DFT results

PBEsol on HSE06 geometries run on monoclinic hafnium dioxide (No. 14), Nb–vacancy defect pair (NbHf–VO), charge -2, spin 1/2, on the O site with 4 Hf at a mean 2.20 Å, about C1 symmetry, nucleus: O with 3 Hf at 2.03 to 2.15 Å, 3.5 Å from the atom with the most spin finished: isotropic ¹⁷O hyperfine coupling a = -7.43 MHz, axial ¹⁷O hyperfine coupling b (A∥ = a + 2b) = -3.35 MHz, quadrupole coupling eQVzz/h of ¹⁷O = 0.70 MHz, net spin on the atom (in its Voronoi cell) = 0.033 electrons
HSE06 on r²SCAN geometries run on amorphous multicomponent oxide with In, Ga and Zn cations in a mole ratio of 1:3:6, H atom (neighbours Zn at 1.64 Å (which has 3 O), Zn at 1.70 Å (3 O); nearest O at 2.42 and 2.64 Å) at interstitial H (charge -1; as H on metal; nearest metals Zn at 1.6 Å, Zn at 1.7 Å, Zn at 2.9 Å, Zn at 3.1 Å and Zn at 3.2 Å) (remark: such values missed their lab check, which had only other elements; a learned potential made the glass; usually not the lowest form at this charge; includes a lasting rearrangement of the glass; the sign means little, as η is near 1) finished: quadrupole coupling C_Q of ²H = 0.047 MHz, field-gradient asymmetry η = 0.96
GGA-PBEsol run on Ti-doped t-ZrO2 (P42/nmc, 12.5% Ti on cation sites), polar-phase (001) in-plane lattice, ε∥ = -2%, this phase in its lowest-energy epitaxial orientation, single quasirandom Zr28Ti4O64 supercell (remark: the same calculation in r2SCAN+rVV10 missed its lab check) finished: energy relative to the polar Pca21 film = 14.6 meV per formula unit
PBEsol on HSE06 geometries run on β-Ga2O3 (C2/m), N on O's site next to interstitial Li, charge +1, spin 1/2, on the O site with 3 Ga at a mean 1.87 Å, about C1 symmetry, nucleus: O with 3 Ga at 1.81 to 1.94 Å, 2.94 Å from the atom with the most spin finished: isotropic ¹⁷O hyperfine coupling a = -3.02 MHz, axial ¹⁷O hyperfine coupling b (A∥ = a + 2b) = -6.17 MHz, quadrupole coupling eQVzz/h of ¹⁷O = 6.06 MHz, net spin on the atom (in its Voronoi cell) = 0.037 electrons